First-principles data

formula  symmetry  system  method  remark  result
NaLiTe  P4/nmm  (100) surface, 13.4 Å film  DFT-PBEsol  -  surface energy per unit area 0.43 J/m²
CuIn  P4/mmm  -  SevenNet-0 (machine-learned potential)  doubtful: it relaxed to a cell whose proportions differ from the given one's by over 8%  bulk elastic modulus 80 GPa
AsNbP2Ta2  -  (010) surface slab, thickness ≈ 15 Å, indexed as {10-10} in the underlying hexagonal cell  DFT-PBEsol  -  lattice parameter along the a axis 3.357 angstrom; b-axis length 5.748 angstrom; average nearest-neighbor distance 2.504 angstrom; vertical distance between the top and bottom atoms 13.40 angstrom
Ga4SnSb2Se  I-42m  S substituting for Sb, 1 in 8  MACE-MPA-0+D3(BJ) (machine-learned potential)  -  substitution energy -0.83 eV